Computed values

Task: estimate the DD-r2SCANH result for Cs2TlTaSe4 (No. 121).
Answer: theoretical energy band gap 3.97 eV

Task: estimate the DFT-PBEsol result for Mg4CdZnO6 (Pm).
Answer: compression modulus 96 GPa

Q: What does PET-OMat-S (machine-learned potential) give for NbV3Ni2 (No. 42)?
A: The lowest Γ-point phonon frequency excluding acoustic modes (imaginary reported as negative) is 136.1 1/cm.

Q: What does DFT-r2SCAN give for FePtMnNi5 (No. 123)?
A: The average volume per atom is 11.7 Å³/atom.

Q: What does PET-OMat-S (machine-learned potential) give for NbW2Au3 (P4/mmm)?
A: The formation energy is 0.27 eV per atom.

Task: estimate the HISS+SOC result for SrCaRhGa (R3m).
Answer: density of states N(E) averaged over approximately EF ± 0.2 eV 0.598 states/eV per atom and mean Fermi velocity ⟨vF⟩ 5.173 10⁵ m/s

Q: What does DFT-PBEsol give for CsInS2 (No. 140)?
A: The lowest Γ-point phonon frequency excluding acoustic modes (imaginary reported as negative) is 47.45 1/cm, the mean high-frequency relative permittivity is 4.856, the long-wavelength index of refraction (isotropic average) is 2.204 and the optical anisotropy Δn (ne − no) is 0.285.

Task: estimate the DFT (LDA) result for Zr6Ti4CuAg (No. 139) (remark: doubtful: it includes the strain energy of another functional's geometry).
Answer: alloy formation enthalpy from the P4/mmm parent compounds Zr3Ti2Ag and Zr3Ti2Cu 13.29 meV/atom

Task: estimate the SG4 result for TiMoC (No. 166).
Answer: density of states N(E) averaged over approximately EF ± 0.2 eV 0.841 states/eV per atom

Q: What does DFT-r2SCAN give for ordered Mg0.5Zn0.5Se (No. 115)?
A: The average volume per atom is 24.4 Å³/atom.

Task: estimate the TM result for Sc2CSb (No. 194) (using the Ti2CSb cell parameters).
Answer: density of states N(E) averaged over approximately EF ± 0.2 eV 0.232 states/eV per atom

Q: What does MACE-MPA-0 (machine-learned potential) give for Hf4NiSi (No. 97)?
A: The lowest Γ-point phonon frequency excluding acoustic modes (imaginary reported as negative) is 74.61 1/cm.

Task: estimate the SevenNet-0 (machine-learned potential) result for Sn2GeSi (Pmm2) (remark: doubtful: it relaxed to a cell whose proportions differ from the given one's by over 8%).
Answer: average volume per atom 28.3 Å³/atom

Task: estimate the DFT-PBEsol result for ordered Cs0.75Rb1.25S (No. 6).
Answer: static εr 10.0

Task: estimate the PET-OMAD-S (machine-learned potential) result for GaAl4N2As3 (No. 119).
Answer: lowest Γ-point phonon frequency excluding acoustic modes (imaginary reported as negative) 66.27 1/cm

Q: What does DFT-r2SCAN give for InAl2P2As (No. 156) (+4.5% (10-10) biaxial strain)?
A: The average volume per atom is 24.3 Å³/atom.

Task: estimate the HSE12 result for Ag2HgGeSe3Te (No. 8) (4 GPa).
Answer: average volume per atom 25.6 Å³/atom

Q: What does DFT-PBEsol give for ordered In0.75Al0.25P0.75As0.25 (No. 38) (+1.2% (010) biaxial strain) (remark: without LO-TO splitting)?
A: The ω_max(Γ) is 392 1/cm.

Q: What does DFT (LDA) give for V2Sn (No. 139) (9 GPa)?
A: The density of states N(E) averaged over approximately EF ± 0.2 eV is 0.685 states/eV per atom and the mean Fermi velocity ⟨vF⟩ is 3.194 10⁵ m/s.

Task: estimate the DFT-HSE06 result for Hf3MoCN3 (Pm-3m).
Answer: theoretical energy band gap 0.00 eV

Task: estimate the r2SCAN+rVV10 result for RhCo4 (No. 87).
Answer: theoretical energy band gap 0.00 eV

Q: What does DFT-HSE06 give for CdSbP (C2) (+1.5% uniaxial strain along [100], other dimensions held)?
A: The theoretical minimum direct energy gap is 1.349 eV, the elastic strain energy is 1.426 meV/atom and the stress along the uniaxial loading direction (positive for tension) is 1.126 GPa.

Q: What does DFT-r2SCAN give for BaIn2TeSe3 (C2) (-3% biaxial strain in the (100) plane)?
A: The average volume per atom is 32.3 Å³/atom.

Q: What does DFT-PBEsol give for Cu2GaBiO6 (No. 146)?
A: The average volume per atom is 10.8 Å³/atom.